compound	symmetry	case	functional	remark	result
Mn4RhCo3	I4/mmm	-	DFT-PBEsol	-	mean atomic volume 11.7 Å³/atom
ScTiPd6	P4/mmm	Co substituting for Pd (next to 8 Pd and 4 Ti), 1 in 24	DFT-PBEsol	doubtful	ΔE_sub 0.89 eV
Sc5Co4Ga	P4/mmm	(110) surface, 8.8 Å thick	DFT-r2SCAN	-	net magnetization 0.21 μB/atom
CaAg4Zn2	I4/mmm	(100) surface, 10.4 Å film	DFT-r2SCAN	doubtful	D(E) averaged from about 0.2 eV below to about 0.2 eV above E_F 0.395 states/eV per atom
Zr2Ti2N3	C2/m	(001) surface, 15.3 Å thick	DFT-HSE06	-	WF 3.46 eV
LiAg3Ru2O6	C2/m	(010) surface, 13.3 Å thick	BEEF-vdW	doubtful: it includes the strain energy of another functional's geometry	surface energy γ 1.08 J/m2
La8GeSe4S3	R-3m	-	DFT (LDA)	-	ΔE_f -2.03 eV/atom
TiCoNiZn	F-43m	(110) surface, 8.1 Å thick	DFT (LDA)	-	WF 4.66 eV
ZrS2Br2	-	Cl substituting for Br in a sheet, 3.57% Cl	DFT-PBEsol	doubtful: the result may have an error that comes from the set-up or the analysis	ionization energy 6.14 eV
NaBaHgBi	F-43m	(110) surface, 11.3 Å thick	r2SCAN+SOC	doubtful: it includes the strain energy of another functional's geometry	surface energy γ 0.40 J/m2
Mg6GeO8	Fm-3m	-	DFT (LDA)	-	theoretical bandgap energy 4.21 eV
Zr2ScIr6Co3	C2/m	-	DFT-r2SCAN	-	speed of sound (longitudinal, polycrystalline) 4.923 km s⁻¹; shear sound speed (polycrystalline) 2.595 km s⁻¹; Debye temperature from elastic constants 350.6 K
Mo2CrRuN4	P3m1	(11-20) surface, 7.0 Å thick	DFT-r2SCAN	-	D(E) averaged from about 0.2 eV below to about 0.2 eV above E_F 0.566 states/eV per atom
KMoPO5Cl	P4/nmm	-	rMS-RPBEl	-	net magnetization 0.11 μB/atom
Ta2Se	P4/nmm	Re-on-Ta substitution (ReTa) (14-fold site), 1/16 substitution	DFT (LDA)	-	D(E) averaged from about 0.4 eV below to about 0.4 eV above E_F 0.619 states/eV per atom
MgZn2Te3	Cmc21	-	BLYP	doubtful: it includes the strain energy of another functional's geometry	ΔE_f -0.62 eV/atom